Formula; Space group; Case; Theory; Maximum figure of merit zT under electron doping at 300 K based on the computed lattice thermal conductivity
CaCdZnSb2; P3m1, trigonal; temperature: 300; derived from AMSET without the carriers' screening of phonons (r2SCAN's bands fitted to HSE06's, with spin-orbit coupling), and from the phonons' Boltzmann equation (r2SCAN); 0.23
CuZnAuSiTe4; I-4, tetragonal; temperature: 300; derived from AMSET without the carriers' screening of phonons (r2SCAN's bands fitted to HSE06's, with spin-orbit coupling), and from the phonons' Boltzmann equation (r2SCAN+rVV10); 0.36
BaGe2As2; P4_2mc, tetragonal; temperature: 300; derived from AMSET without the carriers' screening of phonons (r2SCAN's bands fitted to HSE06's, with spin-orbit coupling), and from the phonons' Boltzmann equation (r2SCAN); 0.23
NaInSn3Ge2; P2_12_12, orthorhombic; temperature: 300; derived from AMSET without the carriers' screening of phonons (r2SCAN's bands fitted to HSE06's, with spin-orbit coupling), and from the phonons' Boltzmann equation (r2SCAN); 0.53
KInSb3P; Pnma, orthorhombic; temperature: 300; derived from AMSET without the carriers' screening of phonons (r2SCAN's bands fitted to HSE06's, with spin-orbit coupling), and from the phonons' Boltzmann equation (r2SCAN); 0.26
shandite Co3InSnS2; -; -; derived from AMSET without the carriers' screening of phonons (r2SCAN's bands fitted to HSE06's, with spin-orbit coupling), and from the phonons' Boltzmann equation (r2SCAN); 0.22
Li3Zr3TiNi4In3Pb; Cm, monoclinic; temperature: 300; derived from AMSET without the carriers' screening of phonons (r2SCAN's bands fitted to HSE06's, with spin-orbit coupling), and from the phonons' Boltzmann equation (r2SCAN); 0.26
Cu5Sc3Se7; P3, trigonal; temperature: 300, bands: hse06, carriers: electrons, doping: 19; derived from AMSET without the carriers' screening of phonons (r2SCAN's bands fitted to HSE06's, with spin-orbit coupling), and from the phonons' Boltzmann equation (r2SCAN+rVV10); 0.19
MgSb2Te4; R-3m, rhombohedral; temperature: 300; derived from AMSET without the carriers' screening of phonons (r2SCAN's bands fitted to HSE06's, with spin-orbit coupling), and from the phonons' Boltzmann equation (r2SCAN+rVV10); 0.42
HgTe6; C2, monoclinic; temperature: 300; derived from AMSET without the carriers' screening of phonons (r2SCAN's bands fitted to HSE06's, with spin-orbit coupling), and from the phonons' Boltzmann equation (r2SCAN+rVV10); 0.76